Compound  System  Method  Remark  a_iso(⁹¹Zr) [MHz]
monoclinic ZrO2  nitrogen-nitrogen pair (N_O–N_O), charge +1, spin 1/2, on the O site with 3 Zr at a mean 2.09 Å and the O site with 3 Zr at a mean 2.09 Å, about C1 symmetry, nucleus: Zr with 6 O at 2.09 to 2.27 Å and 1 N at 2.22 Å, 3.03 Å from the atom with the most spin  HSE06  the isotropic part is numerically unsure by about 3 MHz; the isotropic part lacks core polarization  -60.8